First-principles data

chlorine-containing 70° asymmetric GB with boundary planes (10 -6 -4 1) and (8 -6 -2 -9) in hcp ruthenium, lowest arrangement found, 1.99 solute atoms per nm² by r²SCAN (remark: not checked against measurements; the solute changed the boundary's structure) → segregation energy from its most stable site in bulk Ru (negative if bound) (mean per solute atom) -3.44 eV